DFT results

r²SCAN with semicore states run on InGaZnO4 (amorphous, quench rate = 270 K/ps), O atom (bonded to 2 In and 1 Ga at 1.92 to 2.21 Å), pristine, quenched model 4 (remark: such values missed their lab check; a learned potential made the glass; the sign means little, as η is near 1) finished: nuclear quadrupole coupling constant C_Q of ¹⁷O = 5.03 MHz